First-principles data

* Ag2KVF6 (Fm-3m, cubic): r2SCAN meta-GGA D(E) averaged from about 0.2 eV below to about 0.2 eV above EF 0.808 states/eV per atom, DOS spin polarization near EF 92.46 %, max. atomic spin moment ms 1.562 μ_B
* VTiSi2 (Pmmm, orthorhombic): LAK D(E) averaged from about 0.2 eV below to about 0.2 eV above EF 0.593 states/eV per atom
* VGa2 (P6222, hexagonal): optB86b-vdW D(E) averaged from about 0.2 eV below to about 0.2 eV above EF 0.875 states/eV per atom
* Nb3V3Fe2 (R3m, rhombohedral): vdW-DF-cx D(E) averaged from about 0.2 eV below to about 0.2 eV above EF 0.807 states/eV per atom
* Pb2ZrNbO6 (P4/mmm, tetragonal), at 8 GPa: r2SCAN meta-GGA D(E) averaged from about 0.2 eV below to about 0.2 eV above EF 0.422 states/eV per atom
* In2Al2N3Sb (P3m1, trigonal), -1% biaxial strain parallel to (0001): rev-vdW-DF2 D(E) averaged from about 0.2 eV below to about 0.2 eV above EF 0.143 states/eV per atom, energy relative to the unstrained structure 2.895 meV atom⁻¹, mean in-plane stress (negative in compression) -2.720 GPa
* bcc Fe (Im-3m, cubic): r2SCAN meta-GGA D(E) averaged from about 0.2 eV below to about 0.2 eV above EF 0.735 states/eV per atom, ⟨vF⟩ 4.494 10⁵ m/s, DOS spin polarization near EF -66.51 %, GH 68.24 GPa, polycrystalline Young's modulus (Hill) 181.5 GPa, single-crystal elastic constant C11 226.9 GPa [lab value: shear modulus = 81.4 GPa (293 K), Young's modulus = 211.4 GPa (bcc), C11 = 233 GPa (bcc, single crystal, 298 K)]
* AgCuIn4 (I422, tetragonal), +2% axial strain in the [001] direction: r²SCAN+D3(BJ) D(E) averaged from about 0.2 eV below to about 0.2 eV above EF 0.373 states/eV per atom, uniaxial stress (tension positive) 0.701 GPa
* LaRu3Si2 (P6/mmm, hexagonal), +4.5% biaxial strain parallel to (0001): GGA-PBEsol (remark: doubtful) D(E) averaged from about 0.2 eV below to about 0.2 eV above EF 0.544 states/eV per atom, energy relative to the unstrained structure 13.38 meV atom⁻¹, mean in-plane stress (negative in compression) 1.236 GPa
* LaYRu4Sb4 (C2/m, monoclinic): GGA-PBE D(E) averaged from about 0.2 eV below to about 0.2 eV above EF 0.489 states/eV per atom
* Ni2PClBr2, sheet, -3% uniaxial strain in its plane, at right angles to a shortest lattice vector: GGA-PBEsol D(E) averaged from about 0.2 eV below to about 0.2 eV above EF 0.445 states/eV per atom, DOS spin polarization near EF -18.32 %, max. atomic spin moment ms 0.717 μ_B, in-plane uniaxial stress (+ tensile, − compressive) -2.130 N/m
* InAlB2Sb4 (Cm, monoclinic): TPSS D(E) averaged from about 0.2 eV below to about 0.2 eV above EF 0.125 states/eV per atom
* MnFe3 (P4/mmm): AM05 D(E) averaged from about 0.2 eV below to about 0.2 eV above EF 1.069 states/eV per atom, ⟨vF⟩ 2.419 10⁵ m/s, DOS spin polarization near EF 41.56 %, max. atomic spin moment ms 2.285 μ_B
* C15 ZrCo2 (Fd-3m, cubic), ferromagnetic: PW91 D(E) averaged from about 0.2 eV below to about 0.2 eV above EF 1.300 states/eV per atom, max. atomic spin moment ms 0.000 μ_B, DOS spin polarization near EF -20.02 %
* HfZrSn2Se8, 2D sheet: LDA (VWN) D(E) averaged from about 0.2 eV below to about 0.2 eV above EF 0.199 states/eV per atom
* MoRu9 (P-6m2, hexagonal): r²SCAN+SOC D(E) averaged from about 0.2 eV below to about 0.2 eV above EF 0.823 states/eV per atom
* WMoCo6 (P4/mmm): GGA-PBEsol D(E) averaged from about 0.2 eV below to about 0.2 eV above EF 0.810 states/eV per atom, DOS spin polarization near EF -11.05 %, max. atomic spin moment ms 0.278 μ_B
* SnGe5Si2 (R3m, rhombohedral), at 3 GPa: GFN1-xTB (tight binding) D(E) averaged from about 0.2 eV below to about 0.2 eV above EF 0.066 states/eV per atom
* ZnZr2NiIn (Cmmm, orthorhombic): GGA-PBE D(E) averaged from about 0.2 eV below to about 0.2 eV above EF 0.601 states/eV per atom
* Hf3Ge2 (P4/mbm), +1.2% uniaxial strain along [110]: GGA-PBEsol D(E) averaged from about 0.2 eV below to about 0.2 eV above EF 0.683 states/eV per atom, energy relative to the unstrained structure 1.775 meV atom⁻¹, uniaxial stress (tension positive) 2.362 GPa
* MnGaSe2I (P2/m, monoclinic), lattice parameters set to MnGaSe2Br values: GGA-PBEsol D(E) averaged from about 0.2 eV below to about 0.2 eV above EF 0.386 states/eV per atom, DOS spin polarization near EF 3.68 %, max. atomic spin moment ms 3.704 μ_B
* A15 V3Si (Pm-3n, cubic), -1% biaxial strain parallel to (111): AM05 D(E) averaged from about 0.2 eV below to about 0.2 eV above EF 1.441 states/eV per atom, energy relative to the unstrained structure 1.970 meV atom⁻¹, mean in-plane stress (negative in compression) -2.885 GPa
* bcc Sb: GGA-PBEsol D(E) averaged from about 0.2 eV below to about 0.2 eV above EF 0.600 states/eV per atom, ⟨vF⟩ 14.71 10⁵ m/s, total energy with respect to the R-3m structure 174.7 meV atom⁻¹
* NbCoCu (Imma): DFT-LDA D(E) averaged from about 0.2 eV below to about 0.2 eV above EF 1.318 states/eV per atom, max. atomic spin moment ms 0.000 μ_B
* Zr2Si3C3Sn2 (R3m, rhombohedral), lattice parameters set to Ti2Si3C3Sn2 values: GGA-PBEsol D(E) averaged from about 0.2 eV below to about 0.2 eV above EF 0.264 states/eV per atom
* TiTaNbN3 (P3m1): RPBE D(E) averaged from about 0.2 eV below to about 0.2 eV above EF 0.433 states/eV per atom
* Al2AsSb (P4/mmm, tetragonal), lattice parameters set to Al2PSb values: r2SCAN meta-GGA D(E) averaged from about 0.2 eV below to about 0.2 eV above EF 0.457 states/eV per atom, ⟨vF⟩ 6.470 10⁵ m/s
* Ru4GeSi (P-6m2, hexagonal), at 6 GPa: GGA-PBEsol D(E) averaged from about 0.2 eV below to about 0.2 eV above EF 1.400 states/eV per atom
* MgY2NiAg (Cmmm, orthorhombic), +1.5% biaxial strain parallel to (100): optB88-vdW (remark: doubtful) D(E) averaged from about 0.2 eV below to about 0.2 eV above EF 0.740 states/eV per atom
* NbZr4N5 (Immm): SCAN D(E) averaged from about 0.2 eV below to about 0.2 eV above EF 0.358 states/eV per atom
* PbCuPF (P4/mmm): r2SCAN meta-GGA D(E) averaged from about 0.2 eV below to about 0.2 eV above EF 0.189 states/eV per atom, ⟨vF⟩ 10.74 10⁵ m/s
* ThPb3 (Pm-3m, cubic): AM05+SOC (remark: doubtful) D(E) averaged from about 0.2 eV below to about 0.2 eV above EF 0.867 states/eV per atom, ⟨vF⟩ 3.837 10⁵ m/s